DFT results

Within r2SCAN meta-GGA, a (11-20)-oriented hexagonal MoAs surface in P-6m2 (8.3 Å film) is found to have a surface formation energy of 1.98 J m-2.

Within HSE06 hybrid DFT, Te on the Ca site (Te<sub>Ca</sub>) in scheelite CaWO<sub>4</sub> (1 in 8) is found to have a calculated maximum bandgap in the neighbourhood of the Fermi energy of 2.845 eV and a calculated highest occupied to lowest unoccupied eigenvalue gap of 1.877 eV.